Computed values

A Ga atom (bonded to 4 O; 3.68 Å from the defect) at interstitial H (charge -1; as H on metal; nearest metals Zn at 1.7 Å, Zn at 1.7 Å, Ga at 2.6 Å, Ga at 3.0 Å and Zn at 3.4 Å) in amorphous Ga-Zn-O with Ga:Zn = 1:1 was studied in DFT-r2SCAN (remark: not checked against measurements; a learned potential made the glass; the structure isn't a minimum in HSE06; usually not the lowest form at this charge; without the cell's charged background, about 0.2 eV higher per unit of positive charge; with the core hole its sign may differ), where its Ga 1s binding energy shift without final-state effects, relative to the Ga average in the defect-free film equals -0.04 eV and its initial-state Ga 1s core-level binding energy shift relative to the same atom in the defect-free structure equals -0.15 eV.
Within DFT-r2SCAN, a Ga atom (bonded to 5 O; 3.07 Å from the defect) at interstitial H (charge -1; as a hydroxyl; nearest metals Ga at 2.5 Å, Ga at 2.5 Å, Ga at 2.7 Å, Ga at 2.9 Å and Ga at 3.1 Å) in non-crystalline Ga2O3 (remark: not checked against measurements; a learned potential made the glass; metals trap two of the electrons; without the cell's charged background, about 0.2 eV higher per unit of positive charge; with the core hole its sign may differ) is found to have a Ga 1s binding energy shift without final-state effects, relative to the Ga average in the defect-free film of -0.29 eV and an initial-state Ga 1s core-level binding energy shift relative to the same atom in the defect-free structure of -0.07 eV.
Within DFT-r2SCAN, a Ga atom (bonded to 5 O; to 4 O without the defect; 3.47 Å from the defect) at interstitial H (charge -1; as a hydroxyl; nearest metals Zn at 2.4 Å, Ga at 2.4 Å, Ga at 2.4 Å, Zn at 2.5 Å and Ga at 2.6 Å) in amorphous Ga-Zn-O with Ga:Zn = 2:1 (remark: not checked against measurements; a learned potential made the glass; metals trap two of the electrons; includes a lasting rearrangement of the glass; without the cell's charged background, about 0.2 eV higher per unit of positive charge; with the core hole its sign may differ) is found to have a Ga 1s binding energy shift without final-state effects, relative to the Ga average in the defect-free film of -0.26 eV and an initial-state Ga 1s core-level binding energy shift relative to the same atom in the defect-free structure of -0.39 eV.